Hf in place of one Pt atom 4.0 Å below the Si-terminated PtSi(011) surface, axes b < a < c by RPBE on rescaled rev-vdW-DF2 geometries (remark: the same calculation in rev-vdW-DF2 missed its lab check on pure metals) → substitution energy (Hf taken from solid Hf, Pt returned to solid Pt) 0.77 eV
As in place of one Ti atom in the top plane of the Si/Ti-terminated C54-TiSi2(131) surface, lattice parameters a < b < c by r2SCAN+rVV10 on rescaled rev-vdW-DF2 geometries (remark: the same calculation in rev-vdW-DF2 missed its lab check on pure metals; metastable, as the impurity lies lower away from the site) → substitution energy (As taken from gaseous AsH3 minus 3/2 H2, Ti returned to solid Ti) 0.71 eV, segregation energy (from the like site 4.6 Å deep, negative if this site is favored) -3.01 eV
P in place of one Si atom in the top plane of the Si-terminated hexagonal MoSi2(10-11) surface by BEEF-vdW on rescaled rev-vdW-DF2 geometries (remark: the same calculation in rev-vdW-DF2 missed its lab check on pure metals) → substitution energy (P taken from gaseous PH3 minus 3/2 H2, Si returned to solid Si) -0.89 eV, segregation energy (from the like site 4.5 Å deep, negative if this site is favored) -1.03 eV
Sb in place of one Ru atom 1.3 Å below the Al-terminated RuAl(100) surface by BEEF-vdW on rescaled rev-vdW-DF2 geometries (remark: the same calculation in rev-vdW-DF2 missed its lab check on pure metals; metastable, as the impurity lies over 1 eV lower away from the site) → substitution energy (Sb taken from gaseous SbH3 minus 3/2 H2, Ru returned to solid Ru) 1.56 eV, segregation energy (from the like site 4.3 Å deep, negative if this site is favored) 1.23 eV
Si_Mo defect 2.5 Å below the Mo(111) surface by rev-vdW-DF2 (remark: this method missed its lab check on pure metals; run without spin, though it may be magnetic) → substitution energy (Si taken from solid Si, Mo returned to solid Mo) -0.05 eV, segregation energy (from the like site 5.2 Å deep, negative if this site is favored) 0.04 eV
N in place of one Cu atom 1.8 Å below the Cu(100) surface, N relaxes off the site by rev-vdW-DF2 (remark: this method missed its lab check on pure metals) → substitution energy (N taken from gaseous NH3 minus 3/2 H2, Cu returned to solid Cu) 2.09 eV, segregation energy (from the like site 5.4 Å deep, negative if this site is favored) -1.37 eV
Si-terminated TaSi$_{2}$(10$\bar{1}$2) slab with P substituted at one Si site 4.2 Å below the surface by r2SCAN+rVV10 on rescaled rev-vdW-DF2 geometries (remark: the same calculation in rev-vdW-DF2 missed its lab check on pure metals) → substitution energy (P taken from gaseous PH3 minus 3/2 H2, Si returned to solid Si) -0.25 eV
F in place of one Si atom 0.3 Å below the Ni/Si-terminated NiSi(111) surface, axes b < a < c, F relaxes off the site by r2SCAN+rVV10 on rescaled rev-vdW-DF2 geometries (remark: the same calculation in rev-vdW-DF2 missed its lab check on pure metals; metastable, as the impurity lies lower away from the site) → substitution energy (F taken from gaseous HF minus ½ H2, Si returned to solid Si) 0.85 eV, segregation energy (from the like site 4.9 Å deep, negative if this site is favored) -1.81 eV